{"compound": "Cu3Al", "space_group": "Pmmn, no. 59", "system": "freestanding 0.49-nm-diameter nanowire oriented along the [010] direction, 8 atoms per axial period (Al2Cu6), b longer than a, at 300 K, conduction along the wire axis", "method": "r2SCAN meta-GGA", "remark": "not checked against measurements; magnetic here, unlike the bulk, perhaps spuriously; another spin state competes", "ballistic conductance [G₀]": 2.00, "ballistic conductance per cross-sectional area [×10¹⁵ S/m²]": 0.826, "ratio to the bulk's ballistic conductance per area": 0.876, "ratio to the bulk's conductivity (at the same constant relaxation time)": 1.09, "share of the ballistic conductance in the majority spin channel [%]": 25}
{"compound": "amorphous In-Ga-Zn oxide (In:Ga:Zn = 3:2:1)", "system": "random atom, defect-free", "method": "HSE06 ΔSCF on r2SCAN geometries", "remark": "not checked against measurements; a learned potential made the glass", "core-level O 1s binding-energy shift (relative to its element's mean in the defect-free film, mean over 64 sites) [eV]": -0.05, "core-level O 1s binding-energy shift (relative to its element's mean in the defect-free film, lowest of 64 sites) [eV]": -0.93, "core-level O 1s binding-energy shift (relative to its element's mean in the defect-free film, highest of 64 sites) [eV]": 0.68, "scatter (1σ) of the core-level O 1s binding-energy shift (over 64 sites) [eV]": 0.36, "core-level O 1s binding-energy shift (relative to its element's mean in the defect-free film, mean over the 16 sites where it's bonded to 2 In and 1 Ga) [eV]": -0.07, "core-level O 1s binding-energy shift (relative to its element's mean in the defect-free film, mean over the 6 sites where it's bonded to 2 In and 2 Ga) [eV]": 0.32}